Simulation summary

crystal  symmetry  method  result
HfZrO4  P-1  DFT (r2SCAN)  V/N 11.7 Å³ per atom
Mg2VO3  I4/mmm  DFT (r2SCAN)  V/N 9.6 Å³ per atom
W3MoNi4Pd4  Pmmm  DFT (r2SCAN)  calculated energy gap 0.00 eV
Ta2MoHg  P4/nmm  DFT (PBEsol)  bulk modulus K 160 GPa
pseudobrookite-type Ga2TiO5(043) surface  -  DFT (r2SCAN)  surface energy γ 1.00 J/m2
MgHfN2  I4_1/amd  hybrid DFT (HSE06)  calculated direct band gap 1.78 eV; calculated electronic band gap E_g with SOC included 1.72 eV
Bi2OS2  P4/nmm  r²SCAN+D4  shear modulus μ 30 GPa; modulus of elasticity 79 GPa
CsTlLa2Th2Ti2O12  Pmma  DFT (r2SCAN)  bulk modulus K 61 GPa